Crystal & Space group & Method & E_f [eV atom⁻¹] \\
\hline
GeNi6O8 & Fm-3m & r²SCAN+U & -1.39 \\
NiSe6SnY2 & P2_1/c & r²SCAN+rVV10 & -1.25 \\
Bi2GeMg & P-3m1 & r²SCAN+rVV10 & 0.14 \\
SrTa3O4 & Amm2 & DFT-r2SCAN & -2.48 \\